Computed values

When outward C diffusion at stepped Ru(10-15) (carbon at 1.0 atoms per nm², moving from its lowest energy minimum at depths of 2.15 to 4.3 Å to its lowest at depths up to 2.15 Å) is calculated with r2SCAN+rVV10 on rescaled rev-vdW-DF2 geometries (remark: the same calculation in rev-vdW-DF2 missed its lab check), the overall barrier (without zero-point energy) is 1.60 eV.
When Pd on Te's site in α-TeO2 in P41212 is calculated with r2SCAN meta-GGA (remark: the spin is unsure), the unpaired electrons (charge +4) is 0.0, the unpaired electrons (charge +3) is 1, the unpaired electrons (charge +2) is 0.0, the unpaired electrons (charge +1) is 1, the unpaired electrons (charge -1) is 1 and the unpaired electrons (charge -2) is 0.0.
We ran r2SCAN with semicore states on an O atom (bonded to 3 Ga at 1.87 to 2.03 Å) in amorphous oxide with a metal composition of In:Ga:Zn = 1:4:1 (sample 4, generated by quenching, no defect introduced) (remark: such values missed their lab check; a learned potential made the glass) and found that its quadrupole coupling C_Q of ¹⁷O is 5.61 MHz.
We ran r2SCAN with semicore states on an O atom (bonded to 2 In and 2 Zn at 2.00 to 2.50 Å) in In-Zn-O in the amorphous phase (In:Zn at. ratio 5:1) (sample 7, generated by quenching, no defect introduced) (remark: such values missed their lab check; a learned potential made the glass) and found that its quadrupole coupling C_Q of ¹⁷O is 2.63 MHz.
We ran HSE06 hybrid DFT on the Ga_Ge–S_Ge complex in diamond-cubic Ge in Fd-3m, No. 227 (at the measured lattice, charge 0, spin 1/2, about C3v symmetry, nucleus: Ge with 3 Ge at 2.45 to 2.46 Å and 1 S at 2.48 Å, with the most spin, mean of 3 alike) (remark: the cell is far too small for this state; sensitive to the k-mesh) and found that its net spin on the atom (in its Voronoi cell) is 0.118 electrons, its net s spin on the atom (in its PAW sphere) is 0.015 electrons and its net p spin on the atom (in its PAW sphere) is 0.052 electrons.
We ran B3LYP-D4/C-PCM with 12 explicit outer waters on the [Sn(NH2OH)2(H2O)2]2+ cation in aqueous media (seesaw, singlet, ligand bound by 2 O on N, protonated at amine N ×2; ligand, in any protonation state: hydroxylamine) and found that its mean bond length from Sn to the ligand's O on N is 2.212 Å, its mean bond length from Sn to water is 2.486 Å, its number of hydrogen bonds donated to the outer waters is 8 and its number of hydrogen bonds accepted from the outer waters is 3.
When the band of the antisymmetric C-H stretch of CH3 bonded to Si (6 modes per cell) at the reacting site before the step O-SiMe3* + ZnEt2 → O-ZnEt* + SiMe3Et (earlier: SiMe3(NMe2) binds at O-H and loses NMe2 as HNMe2) on (101)-oriented alpha-cristobalite SiO2 with 4.9 Q3 Si-OH surface sites per nm² (A_cell = 1.6 nm²) is calculated with DFT (PBEsol) (remark: not checked against measurements), the infrared intensity (per cell, field normal to the surface) is 7.7 km/mol.
We ran optB86b-vdW on r2SCAN geometries on Ca_Ti in Si2Ti in Cmcm, No. 63 (remark: not checked against measurements) and found that its solution energy (against bulk Ca and bulk Ti) is 2.14 eV.
We ran r2SCAN meta-GGA on an In atom (bonded to 6 O; 2.15 Å from the defect) at an O vacancy (charge +2; the missing O was bonded to 4 In; nearest metals In at 2.1 Å, In at 2.3 Å, In at 2.6 Å, In at 2.7 Å and In at 3.3 Å) in a-In2O3 (remark: not checked against measurements; a learned potential made the glass; without the cell's charged background, about 0.2 eV higher per unit of positive charge; with the core hole its sign may differ) and found that its initial-state In 1s binding-energy shift (relative to its element's mean in the defect-free film) is 0.56 eV and its initial-state In 1s binding-energy shift (relative to the same atom without the defect) is 0.56 eV.
When a free-standing (211) film of 5 cation layers cut from antipolar orthorhombic (Pbca) ZrO2 (indexed on a 10.1 × 5.3 × 5.1 Å cell, with 3 HF taken up on each face per 91 Å² cell) is calculated with r2SCAN+rVV10 (remark: not checked against measurements), the surface energy (mean of both faces, relative to the crystal and free HF at 0 K) is 0.4 J/m2, the energy relative to the bulk monoclinic (P21/c) phase and free HF at 0 K is 124.1 meV per cation, the energy of the crystal that it was cut from relative to the bulk monoclinic (P21/c) phase is 21.0 meV per cation and the energy change from the bare film (per HF taken up, negative if favorable) is -2.126 eV.
When Fe_i in ordered Mg0.125Zn0.875Se in F-43m, No. 216 (ordered alloy, chemical potentials referenced to the elemental phases) is calculated with HSE06 hybrid DFT (remark: a lower state may be missing; a hybrid suits this metal reservoir poorly; not checked against measurements), the formation energy with Fermi level in mid gap is 1.56 eV, the most stable charge with Fermi level in mid gap is 2 e, the formation energy with Fermi level at valence band top (charge +2) is -0.94 eV and the formation energy with Fermi level at valence band top (charge +1) is 0.35 eV.
We ran ωB97M-V/SMD//B3LYP-D4 on aqueous Si-N scission of Si(NH2)F2-NHSiH3 (SiN cluster model) by 2 HF (3 more waters included explicitly, 1 mol dm⁻³ etchant with its components already associated, proceeds associatively) (remark: this method missed its lab check) and found that its electronic energy of the third intermediate relative to the separated reactants (adduct) is -205.4 kJ/mol and its electronic energy of the product complex relative to the separated reactants is -206.9 kJ/mol.
We ran RPBE//rev-vdW-DF2 on the reaction Al(CH3)2Cl* → Al(CH3)Cl* + CH3* on Al-terminated Al3Ta(110) precovered with 8.6 Cl per nm² (1.4 nm² cell) (remark: the surface itself rearranges; an adsorbed state may be short-lived; the layer has a lower arrangement that the search missed; may include a further rebuilding of the surface; no saddle, and the path may rise further; the reactant is unbound in this method, so this means little) and found that its energy of the proposed path's top above the adsorbed reactant is 0.11 eV.
We ran optB88-vdW//rev-vdW-DF2 on the reaction Ir(MeCp)(chd)(g) + 27/2 O2(g) → Ir(s) + 12 CO2(g) + 9/2 H2(g) + 3 H2O(g) (chd: 1,3-cyclohexadiene) (remark: this method missed its lab check, putting depositions too far uphill) and found that its electronic reaction energy is -55.52 eV, its reaction free energy with each gas at 1 bar (200 °C) is -58.71 eV, its reaction free energy with each gas at 1 bar (300 °C) is -59.28 eV and its reaction free energy with each gas at 1 bar (400 °C) is -59.88 eV.
We ran r2SCAN on HSE06 geometries on Mn_La in A-La2O3 (charge -1, spin 5/2, about C3v symmetry, nucleus: Mn with 4 O at 2.08 to 2.15 Å, part of the defect and with the most spin) (remark: transition-metal guests' couplings missed their lab check; the orbital term is left out, and may be large) and found that its isotropic ⁵⁵Mn hyperfine coupling a is -79.9 MHz and its axial ⁵⁵Mn hyperfine coupling b (A∥ = a + 2b) is -1.78 MHz.
We ran r2SCAN meta-GGA on the bound Br–vacancy pair, with the vacancy on the Al site, in AlRh in Pm-3m, No. 221 (Br with 8 Rh and 6 Al neighbors, including Al vacancy formation, chemical potentials from gaseous Br2 for Br and the pure element for Al) (remark: not checked against measurements) and found that its solution energy (without zero-point energy) is 5.78 eV and its solution energy (with zero-point energy) is 5.80 eV.